We ran r2SCAN+rVV10 on the band of the antisymmetric deformation of CH3 bonded to O (2 modes per cell) at the reacting site after the step O-HfCl3* + MeOH → O-HfCl2(OMe)* + HCl (earlier: HfCl4 binds at O-H and loses Cl as HCl) on Q³ α-cristobalite SiO2(101) surface (4.9 SiOH nm⁻²) (computational cell 1.6 nm² in area) (remark: such values missed their lab check in r2SCAN+rVV10; the product may have lower forms) and found that its intensity-weighted harmonic frequency ΣI_iω_i/ΣI_i is 1485 1/cm and its harmonic frequency ω of the deuterated analog (D for H) is 1070 1/cm.